| formula | symmetry | case | method | remark | defect formation enthalpy ΔHf [eV] |
|---|---|---|---|---|---|
| V2TiMoS8 | Pmm2 | neutral Mo-on-vanadium antisite (site 1 of 2), vs. pure elements, 24 atoms/cell | SCAN+rVV10 | doubtful: it includes the strain energy of another functional's geometry | 0.59 |